DFT results

* beta-CSi, Sr(Si) center: HSE06 zero-phonon line for electron capture in charge state +1 1.34 eV, Franck–Condon shift for electron capture at charge +1 0.40 eV, mean phonon energy ħω for electron capture at q = +1 55 meV, Huang–Rhys factor S (lower bound, electron capture, q = +1) 7.2, classical NMP barrier (e⁻ capture, initial charge state +1) 0.55 eV, peak emission energy Eem for electron capture at charge +1 (if radiative) 0.94 eV
* wurtzite AlN with Mg on 25% of the cation sites and Sn on 25% of the cation sites, stress-free, one quasi-random Al24Mg12Sn12N48 cell: r2SCAN (remark: not checked against measurements) lattice parameter a 3.268 Å, cell parameter c 5.221 Å
* GeP₃ (R3̄m), r2SCAN structure: r2SCAN areal ballistic conductance for transport normal to the (0001) plane 0.405 ×10¹⁵ S/m², areal ballistic conductance for transport normal to the (101̄0) plane 0.293 ×10¹⁵ S/m², areal ballistic conductance for transport normal to the (112̄0) plane 0.301 ×10¹⁵ S/m², areal ballistic conductance for transport normal to the (101̄1) plane 0.326 ×10¹⁵ S/m²
* TaRhTe4 (Pmn21), r2SCAN structure, axes a < b < c: PBEsol (remark: without dispersion, so weakly bound layers or chains may lie too far apart) ⟨vF⟩ 2.67 ×10⁵ m/s
* transition state of the gas-phase reaction Al(CH3CH(CH3)O)(CH3)2 + SiH(OSiH3)3 → AlH(CH3CH(CH3)O)(CH3) + Si(CH3)(OSiH3)3, singlet path; second reactant: a molecular model of a hydride; surface modeled: silica: ωB97X-D3(BJ) bond-forming Si···C distance 2.03 Å, Mayer's bond order for the nascent silicon-carbon bond 0.76
* W (110), bare, (tert-butylimido)tris(dimethylamido)tantalum adsorbed, 1.13 nm² cell: RPBE//r2SCAN+rVV10 (remark: not checked against measurements) E_ads of the molecule (negative = bound) -0.32 eV
* gas-phase encounter complex of HfCl₄ and Si(NH₂)₃ leading to HfCl₃ and SiCl(NH₂)₃, doublet; second reactant: a molecular model of a K centre, which is a threefold Si with an unpaired electron; surface modeled: silicon nitride: PW6B95-D3(BJ)//ωB97X-D3(BJ) (remark: not checked against measurements; strong spin-orbit coupling is left out) ΔH(298 K) relative to separated reactants -141.8 kJ/mol
* the reaction 3 Ir(C2H4)2Cp(g) + 5 SiH3CH3(g) → Ir3Si5(s) + 3 CpH(g) + 17/2 C2H4(g) + 17/2 H2(g): r2SCAN+rVV10//rev-vdW-DF2 (remark: this method missed its lab check, putting depositions too far uphill) ΔE_elec of reaction -0.74 eV, reaction free energy ΔG(T = 200 °C, pi = 1 bar for each gas) -8.89 eV, reaction free energy ΔG(T = 300 °C, pi = 1 bar for each gas) -10.40 eV, reaction free energy ΔG(T = 400 °C, pi = 1 bar for each gas) -11.91 eV
* N(CH3)2 adsorbed on Si-terminated Mo5Si3(110): rev-vdW-DF2 net Bader charge of the adsorbate -0.44 e, ΔΦ upon adsorption (1 adsorbate per 1.01 nm²) -0.52 eV, highest-frequency harmonic mode of the adsorbate 2977 1/cm
* substitutional B–Sc pair on Al sites at the 180° (101̄0) domain wall of wurtzite AlN, the zigzag inversion boundary IDB*, charge 0, defect at (0.333, 0.667, 0) and (-0.667, -0.333, 0) of the non-polar parent's cell, one defect per 93 Å² of wall: LDA on r2SCAN+rVV10 geometries (remark: not checked against measurements) defect binding energy at the domain wall, where positive values favour binding 0.181 eV, magnitude of the defect energy difference between the two domains 0.000 eV
* gas-phase dissociative ionization e⁻ + MnCp → Mn + Cp⁺ + 2 e⁻: B2GP-PLYP-D3(BJ)//ωB97X-D3(BJ) (remark: not checked against measurements) Eth (thermochemical, 0 K) 10.54 eV
* CH3C(CH2)(CH3)NH2 adsorbed on Ir(111): rev-vdW-DF2 net Bader charge of the adsorbate 0.07 e, ΔΦ upon adsorption (1 adsorbate per 1.03 nm²) -1.38 eV, highest-frequency harmonic mode of the adsorbate 3361 1/cm
* pristine (0001) facet of h-La₂O₃, reaction La(OCH3)2* + CH3OH(g) → La(OCH3)3* + H* (on O) at a top La atom (originally bonded to 6 O), 1.20 nm² cell: ωB97M-V//r2SCAN+rVV10 (remark: not checked against measurements) reaction energy of the ligand's uptake -1.53 eV
* cubic SrTiO3 (Pm-3m), B on Sr's site, with the pure elements as reservoirs: HSE06 (remark: not checked against measurements) midgap formation energy 1.97 eV, stable charge state q at midgap EF 1 e, defect formation energy at the valence band maximum (q = +1) 0.31 eV
* a-Al₂O₃ on bixbyite-type In₂O₃(001), In atom (bonded to 5 O at 2.08 to 2.25 Å; 2.5 Å from the defect's centre; 0.7 Å into the bixbyite In2O3 from the interface) at an O vacancy with added 2 F (charge 0; 0.8 Å into the amorphous Al2O3 from the interface) in a stack: HSE06 (remark: one small model of the interface; includes a wider rearrangement of the stack) IAO atomic charge of indium in the electronic ground state 1.28 e
* sinoite (N₂OSi₂), P(Si) center: r2SCAN Bader charge of the P atom in charge state +1 3.73 e, Bader charge of the P atom in charge state -1 2.18 e
* bare Cu(111), reaction [CH3S]* + Hf(NMe2)4 → NMe2* + [CH3S]Hf(NMe2)3 (Hf(NMe2)4 = tetrakis(dimethylamido)hafnium) at a full inhibitor layer of methanethiol (bound by MeSH → CH3S* + ½ H2; 6.1 per nm²), 1.48 nm² cell, gas at 10 Pa: transition-state theory on r2SCAN+rVV10 (remark: not checked against measurements; a lower path may exist; an unconfirmed saddle; the separated products may be too high; with estimated vibrations) log10 of the site-normalized net reaction rate in s⁻¹ at 150 °C, with competing channels neglected -24.8, log10 of the site-normalized net reaction rate in s⁻¹ at 250 °C, with competing channels neglected -21.1, log10 of the site-normalized net reaction rate in s⁻¹ at 350 °C, with competing channels neglected -18.5
* CHNHCHC adsorbed on the Ni(111) surface: optB88-vdW//rev-vdW-DF2 (remark: the same calculation in rev-vdW-DF2 missed its lab check) formation energy referenced to gas-phase CH₄, NH₃ and H₂ 3.90 eV
* single gas-phase pair of neutral Ru and Sb atoms, lowest electronic state found, relative to the separate atoms: scalar-relativistic PBE0 (remark: not checked against measurements) pair interaction energy at an interatomic distance of 0.35 Å 8654.2 eV, pair interaction energy at an interatomic distance of 0.4 Å 5955.1 eV, pair interaction energy at an interatomic distance of 0.45 Å 4289.4 eV, pair interaction energy at an interatomic distance of 0.5 Å 3190.0 eV, pair interaction energy at an interatomic distance of 0.6 Å 1824.9 eV, pair interaction energy at an interatomic distance of 0.7 Å 1046.3 eV
* *Rh(CH₂CHCHCH₂) → *Rh + *CH₂CHCHCH₂ on Rh(211): rev-vdW-DF2 (remark: this method puts whole depositions too far uphill) reaction energy relative to isolated adsorbed species, without coadsorbate interactions -0.09 eV
* aqueous-phase HF₂⁻ attack cleaving the Ti–N linkage of the Ti(OH)₃-NHTi(OH)₃ cluster representing an oxidized titanium nitride surface, 3 further explicit waters, etchant at 1 mol/L, a path on which the metal first binds the new group: LC-ωPBE-D3(BJ)/SMD//B3LYP-D4 (remark: this method missed its lab check; includes the metal's uptake of water; the metal may hold too few waters; forms with a further bridge, which can be much lower, were left out) Gibbs free energy of the reactant complex relative to the separated reactants at 25 °C -0.4 kJ/mol, ΔG of TS1 for Ti-F bond formation at 25 °C with respect to the separate reactants 12.6 kJ/mol, ΔG of the first intermediate (bond unbroken, new non-aqua ligand on the metal) vs. separated reactants at 25 °C -43.4 kJ/mol, ΔG‡(TS2) with respect to the separated reactants for Ti–F bond formation at 25 °C -31.8 kJ/mol, relative free energy of the bond-intact second intermediate bearing a new non-aqua ligand on the metal (25 °C, sum of isolated reactants set to zero) -81.2 kJ/mol, ΔG(TS3, Ti–N cleavage) vs. separated reactants at 25 °C -37.3 kJ/mol
* organosilicate glass (SiCOH) with two methyl groups to three Si (modelled as Si27C18O45H54), reaction Si-O + H2 → Si-H + H-O of one molecule with one Si-O bond, at one 1.63 Å bond picked for a low transition state, with the attacked Si bonded to 3 O and 1 C, and the leaving O to 2 Si at an angle of 134° to the bond: PBE0-D3(BJ) on r2SCAN+rVV10 geometries (remark: the glass is a bond-switching model) computed Eg (Γ point, unreacted cell without the molecule) 7.88 eV, computed HOMO–LUMO gap of the reactant-complex cell at Γ 7.96 eV, computed zone-centre energy gap of the cell at the reaction's saddle point 6.95 eV, computed Γ-point electronic gap of the cell in the reaction's final state 7.74 eV
* CF₄ adsorbed on the Mo(110) surface: r2SCAN+rVV10//rev-vdW-DF2 (remark: the same calculation in rev-vdW-DF2 missed its lab check) adsorption energy ΔE_ads (exothermic negative) -0.20 eV, formation energy referenced to gas-phase HF, CH₄ and H₂ 2.32 eV
* Al dopant on the Zr site at the 180° (100) domain wall in orthorhombic Pca2_1 ZrO₂, with the tetragonal pattern reversed and the polar layers in register, charge -1, defect at (0, 0, 0) of the non-polar parent's cell, one defect per 51 Å² of wall: HSE06 on r2SCAN+rVV10 geometries (remark: not checked against measurements; the wall slides freely from some places; the wall is held partway through a step, so it depends on the defects' spacing; uncorrected for its images' field, which can attract the wall) defect binding energy at the domain wall, where positive values favour binding 0.219 eV
* Ruddlesden-Popper phase Ca₂ZrO₄, stress-free, space group Pbca, the ideal Ruddlesden-Popper cell's axes a ≤ b: LDA (remark: this method missed its lab check) lattice parameter a 4.006 Å, b-axis lattice constant 4.006 Å, unit-cell edge length c 11.594 Å, V_cell/Z 93.00 Å3
* ZnO (P63mc) with Sb on 2.08% of the Zn sites (8.8×10²⁰ cm⁻³), periodic array of neutral dopants, at the undoped r2SCAN lattice, site symmetry 3m, no spin-orbit coupling: TASK on r2SCAN geometries (remark: not checked against measurements; another form is close in energy, and other methods may prefer it) energy shift of the top of the valence band on doping, with the cores of the host atoms lined up 0.029 eV, unfolded spectral weight of the valence band maximum 84 %, fraction of the valence band edge state on antimony 0.0 %, CBM energy of the doped crystal relative to the pristine CBM, after alignment at the host cores 0.218 eV, conduction-band-edge spectral weight after doping 82 %, Sb character at the bottom of the conduction band 5.6 %
* the gas-phase reaction CdMe → Cd + Me: a collision-limit estimate on PBE0-D3(BJ) (remark: not checked against measurements) log10 of the upper-bound first-order rate constant (s⁻¹) in the high-pressure limit at 200 °C 9.5, log10 of the upper-bound first-order rate constant (s⁻¹) in the high-pressure limit at 300 °C 10.5, log10 of the upper-bound first-order rate constant (s⁻¹) in the high-pressure limit at 400 °C 11.2
* Nb_Zr in freestanding 1L ZrNCl (β phase): rev-vdW-DF2 (remark: depends on the cell's size; not checked against measurements) formation energy when neutral (from bcc Nb and hcp Zr) 2.37 eV
* monoclinic (P21/c) Hf0.5Zr0.5O2 with Al on 12.5% of the cation sites and W on 6.25% of the cation sites, stress-free, one quasi-random Hf13Zr13Al4W2O64 cell: r2SCAN+rVV10 Bader charge of Al (average) 2.59 e, Bader charge of Hf (average) 2.72 e, Bader charge of Zr (average) 2.68 e, Bader charge of W (average) 3.12 e, Bader charge of O (average) -1.36 e
* gaseous MoO2(Me-amd)2⁻, doublet, rearranged, anion of: bis(N,N'-dimethylacetamidinato)dioxomolybdenum: ωB97X-D3(BJ) Hirshfeld partial charge on molybdenum 0.77 e, algebraically smallest Hirshfeld charge of an individual oxygen atom -0.49 e, most positive stockholder (Hirshfeld) charge of any O atom -0.48 e, integrated spin density on the Mo atom (Hirshfeld partitioning) 0.71, minimum Hirshfeld atomic spin population ρs(O) 0.01, highest Hirshfeld atomic spin density on any O atom 0.14
* amorphous Si3N4 with 4.3 NH2 and 4.3 NH per nm², reaction Mo(CO)6 → Mo(CO)5* + CO at a full inhibitor layer of benzotriazole (bound by benzotriazole + NH2* → C6H4N3* + NH3; 3.4 per nm²), 1.16 nm² cell, gas at 10 Pa: transition-state theory on HSE06-D3(BJ)//r2SCAN+rVV10 (remark: not checked against measurements; a higher saddle may lie on the way; from a constrained structure, not a true saddle; its edge-sharing tetrahedra may be unusually reactive; one patch of a glass that a learned potential made; the constraint may raise the top; the slab has a lower form; with estimated vibrations) log10 of the site-normalized net reaction rate in s⁻¹ at 150 °C, with competing channels neglected -35.1, log10 of the site-normalized net reaction rate in s⁻¹ at 250 °C, with competing channels neglected -28.5, log10 of the site-normalized net reaction rate in s⁻¹ at 350 °C, with competing channels neglected -23.9
* Ru 2-atom cluster on dimerized Si(100)-(2×1) carrying a single Cl on every dimer atom, lowest form found, including any reaction with the surface: r2SCAN+rVV10 (remark: this method missed its lab check; may include a change of the surface itself; an atom lies within the surface; it reacts with the surface, and a lower structure may well be missing) E/atom above the bulk metal 1.59 eV, mean adsorption energy per atom relative to free atoms (positive = exothermic) 5.08 eV